First-principles data

compound & space group & system & functional & remark & result \\
\hline
W on Si's site near the interface of pseudomorphic Si0.75Ge0.25 on Si(001) & - & site with 4 bonded Si neighbours, 2.0 Å into Si from interface 1 & HISS & one site in one model; shallow levels aren't counted & preferred charge state in the p-type limit (Fermi level at the Si$_{0.75}$Ge$_{0.25}$ VBM) 0.00 e; stable charge state at the CBM of Si$_{0.75}$Ge$_{0.25}$ -1 e \\
CdTe (F-43m) at a substitutional N doping level of 2.3×10²⁰ cm⁻³ (Te-site dopant fraction x = 1.56%) & - & periodic impurity array (q = 0), undoped r2SCAN+rVV10 latt. params., w/o SOC & TASK on r²SCAN geometries & not checked against measurements & band velocity at E$_F$ normalised to the undoped value after correction for band folding by the dopant array 0.96; fraction of spectral weight remaining in the unfolded band at the Fermi surface (FS) 96 %; N-projected weight of the band at E$_F$ 1.5 %; projected weight of the undoped band on the atom to be replaced, at the Fermi surface 1.3 % \\
interstitial H near the interface of Al2O3 on In0.5Ga0.5As(110) & - & 0.3 Å into the amorphous Al2O3 from interface 2, the lower (110) face of In0.5Ga0.5As against Al2O3, bonded to 1 As at charge +1, bonded to 1 As at charge -1 & HSE06 & one site in one model; includes a wider rearrangement of the stack; this method missed its lab check & spacing of the (q/q−1) and (q+1/q) charge transition levels, U_eff = ε(q/q−1) − ε(q+1/q), at q = 0 0.32 eV \\
near-interface C_O plus H in an a-Al$_2$O$_3$/a-InGa$_3$Zn$_2$O$_8$ stack & - & 5.9 Å from interface 1 on the amorphous InGa$_3$Zn$_2$O$_8$ side & TASK & one site in one model; one charge is only metastable; the passivant doesn't stay bonded at the defect; includes a wider rearrangement of the stack; an unsure charge correction; the same calculation in HSE06 missed its lab check & trap energy E$_T$ − E$_V$ for the +5/+4 transition, with respect to the a-InGa$_3$Zn$_2$O$_8$ valence band 4.09 eV \\
trigonal NV$_2$ & No. 162 & Au diffusion via vacancies, substituting for V, as a complex with a vacant V site & optB86b-vdW on r²SCAN geometries & not checked against measurements; activation energies built on it missed their lab check & migration energy in the (001) plane 3.17 eV; upper-bound activation energy for migration in three dimensions 3.22 eV; highest saddle-point energy for solute jumps, relative to the most stable solute–vacancy pair 3.17 eV \\
clean MgO(100) surface & - & C atom (bonded to 2 H, N and C; one of 4 alike) of intact adsorbed SiH2(NEt2)2, coverage = 0.57/nm2 & PBEsol ΔSCF on r²SCAN+rVV10 geometries & not checked against measurements & C 1s binding energy shift relative to the C bonded to 2 H, N and C in SiH2(NEt2)2 vapor -1.23 eV \\
a single Zr adatom at a close-packed step of Nb(110) & - & - & PBEsol & the same calculation in r2SCAN+rVV10 missed its lab check on metal adatoms & adatom adsorption energy at the lower step edge, referenced to the isolated atom (negative if bound) -7.092 eV \\
Si at the coincidence interface of Ru(0001) with two sheets of graphene & - & one solute atom per 0.82 nm², matched at 13:16 surface cells, rotated by 13.9°, graphene strained by -1% and -1% & rev-vdW-DF2 & the same calculation in r2SCAN missed its lab check; an idealized interface, with no sites tried inside the graphene & solute-induced change in the work of separation per solute atom in the Rice-Wang model, solute on the Ru side after fracture (negative = embrittling) -0.07 eV \\